Simulation summary

- cubic boron nitride, Mg(B)-V(N) associate, charge -1, spin 1/2, about Cs symmetry, nucleus: B with 4 N at 1.54 to 1.57 Å, 2.45 Å from the atom with the most spin, mean of 2 alike: PBEsol on HSE06 geometries ¹¹B isotropic HFCC 19.2 MHz, dipolar hyperfine coupling T of ¹¹B (A∥ = a_iso + 2T) 1.97 MHz, e²qQ/h for ¹¹B -0.20 MHz, net unpaired spin inside the atomic Voronoi polyhedron 0.020 electrons